According to ωB97M-V//ωB97X-D3(BJ), CO neutral loss (Ru(CO)3(PH3)⁻ → Ru(CO)2(PH3)⁻, gas phase) (remark: not checked against measurements) has a dissociation energy at 0 K of 1.92 eV.
According to ωB97M-V//r²SCAN+rVV10, RuO4 adsorbed on a full inhibitor layer of methanesulfonic acid (bound by MeSO3H + OH* → CH3SO3* + H2O; 0.7 per nm²) on SiOCH, modeled as methylated amorphous SiO2 with 2.8 Si-CH3 and 1.4 OH per nm² (1.45 nm² surface unit cell) (remark: not checked against measurements; one patch of a glass that a learned potential made; the slab may have a lower form) has a molecular adsorption energy (negative if bound) of -0.47 eV.
At the harmonic transition-state theory on RPBE//rev-vdW-DF2 level, the reaction SiCl2CH3* → CH3* + SiCl2* on Si-terminated hexagonal MoSi2(10-11) shows a log10 of the forward rate constant in s⁻¹ (200 °C) of 2.2, a log10 of the forward rate constant in s⁻¹ (300 °C) of 3.9, a log10 of the forward rate constant in s⁻¹ (400 °C) of 5.2 and a log10 of the backward rate constant in s⁻¹ (300 °C, per site at unit coverages) of 2.4.
At the transition-state theory on rev-vdW-DF2//r²SCAN+rVV10 level, the reaction O-H* + AlMe2Cl → O-AlMeCl* + CH4 (first ligand exchange) on hydroxylated monoclinic ZrO2(001), with 7.5 bridging OH per nm² (1.07 nm² cell) (remark: r2SCAN+rVV10 missed its lab check on barriers) shows a log10 of the rate constant of crossing the barrier in s⁻¹ (from the adsorbed state, 100 °C) of 5.4, a log10 of the rate constant of crossing the barrier in s⁻¹ (from the adsorbed state, 200 °C) of 7.0, a log10 of the rate constant of crossing the barrier in s⁻¹ (from the adsorbed state, 300 °C) of 8.0 and a log10 of the rate constant of crossing the barrier in s⁻¹ (from the adsorbed state, 400 °C) of 8.7.
At the DD-RSH-CAM level, Sc on the In site (ScIn) in IGZO (space group #160) (remark: the carriers may be the host's own; a charge may not be stable; a further charge may be stable) shows a highest stable charge of 2 e.
According to CCSD(T)//ωB97X-D3(BJ), the gas-phase EI fragmentation MoOF + e⁻ → [MoO]⁺ + F + 2e⁻ (remark: not checked against measurements; some of this molecule's thresholds have a large triples correction; a ground state's spin is unsure) has a thermochemical threshold energy at 0 K of 13.47 eV.
According to optB88-vdW//rev-vdW-DF2, adsorbed W(C6H6)2 on W(110) (remark: the same calculation in rev-vdW-DF2 missed its lab check) has an adsorption energy (negative if bound) of -1.71 eV and a formation energy (against W(s), CH4(g) and H2(g)) of 13.48 eV.
According to HSE06 on r²SCAN geometries, an H atom (of a hydroxyl; nearest O at 0.970 and 2.30 Å; its O has Zn at 2.02 Å (which has 4 O), In at 2.29 Å (6 O), Zn at 2.32 Å (5 O)) at interstitial H (charge +1; as a hydroxyl; nearest metals Zn at 2.3 Å, Zn at 2.6 Å, Zn at 2.7 Å, In at 2.8 Å and In at 2.8 Å) in a-InGaZnO (In:Ga:Zn = 4:2:3) (remark: such values missed their lab check, which had only other elements; a learned potential made the glass) has a quadrupole coupling C_Q of ²H of 0.293 MHz and a field-gradient asymmetry η of 0.08.
At the LAK on r²SCAN geometries level, a Ga atom (bonded to 4 O; 3.73 Å from the defect) at interstitial H (charge +1; as a hydroxyl; nearest metals Ga at 2.4 Å, In at 2.4 Å, Ga at 2.6 Å, Ga at 2.6 Å and In at 2.8 Å) in amorphous InGaO_x (In/Ga = 2/1) (remark: such values missed their lab check; a learned potential made the glass; includes a lasting rearrangement of the glass; the sign means little, as η is near 1) shows a quadrupole coupling C_Q of ⁷¹Ga of 12.4 MHz.
At the B2GP-PLYP-D3(BJ)//ωB97X-D3(BJ) level, the gas-phase dissociation TiF4(OMe2) → TiF4 + Me2O (remark: not checked against measurements) shows a bond dissociation energy at 0 K of 0.67 eV.
At the r2SCAN meta-GGA level, interstitial C at the Σ3 (111)[1-10] symmetric tilt grain boundary in fluorite NiSi2 (1 solute atom per 0.88 nm²) (remark: not checked against measurements) shows a segregation energy from an interstitial site in bulk NiSi2 (negative if bound) (most stable site) of -1.12 eV.
According to rev-vdW-DF2//r²SCAN+rVV10, the reaction SiHCl3(g) + H* → SiHCl2* + HCl(g) (exchange with a surface group; the two bonds swap partners) at a surface Si atom at a step's edge on Si(001)-(2×1):H with non-rebonded SB steps (surface cell area 4.73 nm²) (remark: not checked against measurements) has an adsorption energy before reaction (negative if bound) of -0.31 eV, a reaction energy (from the separated reactants to the separated products) of 0.78 eV, a reaction energy (from the separated reactants to the adsorbed products, before desorption) of 0.58 eV and a desorption energy of the gaseous product of 0.20 eV.